compound, space group, method, result
ordered In0.8Al0.2Sb, "R3m, rhombohedral", r²SCAN, volume per atom 34 Å³ per atom
NaAg3ZrSe4, P-43m, PET-OMAD-S (machine-learned potential), Hill-averaged shear modulus GH 8.26 GPa; Hill Young's modulus EH 22.93 GPa; C11 55.41 GPa; C12 23.34 GPa; C44 5.12 GPa; Poisson's ratio (Voigt–Reuss–Hill average) 0.388